First-principles data

Co2 Ge1 Pd2 Si3 (Pm), same cell size and shape as Co2Ni2GeSi3 | GGA-PBEsol | mean NN distance 2.247 Å | mean distance d_avg of the 10 nearest atoms from the Pd site 2.546 Å
rock salt LaAs (Fm-3m), +1.5% strain along the [110] axis, no transverse cell relaxation | GGA-PBEsol | mean NN distance 3.055 Å | shortest As–X distance (X in the first shell) 3.055 Å | maximum first-shell bond length around arsenic 3.078 Å
AgH2AlCO5 (Imma), on the lattice of NaH2AlCO5 | LDA | mean NN distance 1.338 Å | mean distance d_avg of the 6 nearest atoms from the Ag site 2.392 Å
Mo1 S6 W2, ultrathin sheet | GGA-PBEsol | mean NN distance 2.396 Å | thickness excluding van der Waals radii 3.128 Å | a-axis length 5.447 Å | mean distance d_avg of the 3 nearest atoms from the S site 2.397 Å
Hf1 O8 Zr3 (Pmm2), +2.4% strain along the [001] axis, no transverse cell relaxation | GGA-PBEsol | mean NN distance 2.063 Å | shortest O–X distance (X in the first shell) 2.054 Å | maximum first-shell bond length around oxygen 2.656 Å
Nb1 O5 Ta1 (Pmn21), +3% strain along the [001] axis, no transverse cell relaxation | r²SCAN | mean NN distance 1.891 Å | shortest O–X distance (X in the first shell) 1.798 Å | maximum first-shell bond length around oxygen 2.313 Å
B1 Ga2 In1 N4 (P3m1), same cell size and shape as InAl2BN4 | r²SCAN | mean NN distance 1.790 Å | mean distance d_avg of the 4 nearest atoms from the Ga site 1.900 Å
Co2 Fe3 V3 (P-4m2), under biaxial strain of +1% in the (001) plane, other dimensions fixed | GGA-PBEsol (remark: doubtful) | mean NN distance 2.447 Å | shortest Fe–X distance (X in the first shell) 2.437 Å | maximum first-shell bond length around iron 2.480 Å
In2 S6 Zn3 (P3m1), under biaxial strain of +3.6% in the (0001) plane, other dimensions fixed | PBE+D3(BJ) | mean NN distance 2.424 Å | shortest In–X distance (X in the first shell) 2.490 Å | maximum first-shell bond length around indium 2.724 Å
Ga4 Ge1 Te7 (P-3m1), same cell size and shape as Sc4GeTe7 | r²SCAN+rVV10 | mean NN distance 2.815 Å | mean distance d_avg of the 6 nearest atoms from the Ga site 2.916 Å
Ni3 Pd1 Si4 (Pm), same cell size and shape as PdNi3Ge4 | GGA-PBEsol | mean NN distance 2.356 Å | average first-shell bond length around the Si site 2.492 Å
Cd3 Mg1 S6 Zn2 (P3m1), +1.5% strain along the [1-100] axis, no transverse cell relaxation | GGA-PBE | mean NN distance 2.460 Å | shortest Mg–X distance (X in the first shell) 2.467 Å | maximum first-shell bond length around magnesium 2.481 Å